Computed values

With DFT (r2SCAN), we obtain for platinum monoboride (PtB) (space group No. 62) (in the unit cell of CoB) a mean distance to the nearest neighbour of 1.913 Å and a mean distance from the Pt site to its 7 nearest neighbours of 2.106 Å.
With WC, we obtain for alpha-lithium metaaluminate (space group No. 166) (remark: without LO-TO splitting) a top optical phonon of 724 cm⁻¹.